With transition-state theory on optB88-vdW//r2SCAN+rVV10 (no better than guessing on published processes), we obtain for the initial uptake of bis(tert-butylimido)bis(dimethylamido)molybdenum after the inhibitor bis(dimethylamino)dimethylsilane (100 Pa; a full layer wherever it stays) on bare Mo(110) versus amorphous Si3N4 with 4.3 NH2 and 4.3 NH per nm² (precursor at 10 Pa) (remark: r2SCAN+rVV10 missed its lab check on sticking probabilities; first steps on ideal surfaces, not a film's selectivity; one patch of a glass that a learned potential made; the slab has a lower form; this approach missed its lab check on selectivity; uptake on Mo(110) is rough) a lg of the substrate-to-substrate uptake rate ratio, Mo(110) divided by Si3N4, T = 150 °C of -36.2, a lg of the substrate-to-substrate uptake rate ratio, Mo(110) divided by Si3N4, T = 250 °C of -29.5 and a lg of the substrate-to-substrate uptake rate ratio, Mo(110) divided by Si3N4, T = 350 °C of -25.1.